Calculated properties

Crystal & Case & Theory & Remark & Decrease in the lattice contribution to the thermal conductivity at 300 K [%] & Additional thermal resistivity at 300 K [m K/kW] \\
\hline
beta-SiC & substitutional Sn impurity at the C site, charge state +3, 3 unpaired electrons, free-carrier scattering neglected, defect concentration 1 × 10²⁰ cm⁻³ & r²SCAN + T-matrix and Boltzmann transport & this method missed its lab check on dopants that give free carriers; the defect's scattering is probably a little low; leaves out scattering by the defect's spin or reorientation; may not be converged in the phonon mesh & 65 & 3.7 \\